Computed values

With r2SCAN, we obtain for the Cu2 Nb3 Ti2 (001) surface (I4/mmm) a γ_surf of 2.15 J m-2.
With r2SCAN, we obtain for the Co2 Fe6 Mn1 (20-1) surface (C2/m) a γ_surf of 2.28 J m-2.
With phonons at Γ and the response to a field (r2SCAN), we obtain for Al1 Cu1 Hg2 Te4 (Pmn21) (temperature: 300, bands: hse06, carriers: electrons, doping: 19) a low-frequency dielectric constant used as input to AMSET of 16.0 and an effective polar optical phonon energy of 12 meV.
Calculations on NH4AlGeO4 (I-4) with r2SCAN yield an electron effective mass for density of states calculations of 0.47 mₑ, a hole density-of-states effective mass of 5.73 mₑ, a minimum CB to CB+1 separation ΔE_min around the CBM of 3.94 eV, an electron effective mass in the lightest direction of 0.48 mₑ, an effective electron mass mn* in the direction of largest mass of 0.48 mₑ and an energy of the lowest opposite-spin conduction state above the conduction band minimum of 0.00 eV.
Calculations on orthorhombic lanthanum vanadite with r2SCAN+U yield a crystal density of 6.51 g/cc and an energy above the convex hull of competing phases of -61 meV atom⁻¹.
Calculations on As3 Li4 Mn2 (Imm2) (double counting: fixed, bands: r2scan, kelvin: 600, wavelength: 5000) with r2SCAN+DMFT at 600 K with no U on the anions and a fixed double counting yield a calculated paramagnetic-state gap in the dynamical mean-field theory calculation of optical properties of 0.0 eV, a reflectivity at 5000 nm (DMFT) of 71 %, a DMFT absorption coefficient at 5000 nm of 14.3 per μm, a conductivity spectral weight from 0 to 0.5 eV in DMFT, normalised to its band-theory value of 45 %, a flat-surface solar absorptivity calculated by DMFT of 63 % and a visible light transmittance of a 10 nm metal film (DMFT) of 48 %.
Calculations on Ba4 H15 K1 Li2 Ru2 (P-3m1) (temperature: 300) with Boltzmann equation in PET-MAD, on a structure that the potential relaxed and DFT didn't yield an off-diagonal fraction κOD/κL at room temperature (phonon Boltzmann transport, MLFF) of 4.46 %, a fraction of the scattering of heat-carrying phonons arising from four-phonon (4ph) processes at room temperature in a Boltzmann transport calculation with a machine learning interatomic potential (MLIP) of 4.5 %, a κ-weighted median phonon MFP (MLIP, BTE, 300 K) of 29.9 nm, a κL along a at room temperature (MLIP, BTE) of 4.97 W/m·K, a lattice thermal conductivity along the b axis at room temperature from the Boltzmann transport equation with a machine-learning potential of 4.97 W/m·K and a phonon thermal conductivity along the c axis at room temperature from the BTE with an ML potential of 3.20 W/m·K.
With r2SCAN, we obtain for Ge1 Hf2 O8 Ti1 (I-4) an ε(0) of 21.3.